Computed values

An ordered monolayer of the carboxylic acid C9H18O2 (R-COOH → RCOO* + H*, R = octyl, H* on a surface anion) on bare rutile TiO2(110) was studied in rev-vdW-DF2 (remark: not checked against measurements; sensitive to the slab's thickness; a small difference, which magnifies errors), where its incremental reaction energy per added molecule (2.61 → 3.49 nm⁻², negative if exothermic) equals -2.1 eV.
Within optB88-vdW on rev-vdW-DF2 geometries, an ordered monolayer of the thiol C6H6S (R-SH → RS* + H*, R = phenyl, H* on a surface anion) on bare m-ZrO2(001) surface (remark: not checked against measurements; the surface may rebuild to a lower form; a small difference, which magnifies errors) is found to have an incremental reaction energy per added molecule (2.48 → 3.73 nm⁻², negative if exothermic) of -1.4 eV.
An ordered monolayer of the carboxylic acid C12H22O2 (R-COOH → RCOO* + H*, R = undec-10-enyl, H* on a surface anion) on pristine AlN(10-10) was studied in optB88-vdW on rev-vdW-DF2 geometries (remark: not checked against measurements; a small difference, which magnifies errors), where its incremental reaction energy per added molecule (2.59 → 3.24 nm⁻², negative if exothermic) equals -5.9 eV and its incremental reaction energy per added molecule (3.24 → 4.32 nm⁻², negative if exothermic) equals -3.5 eV.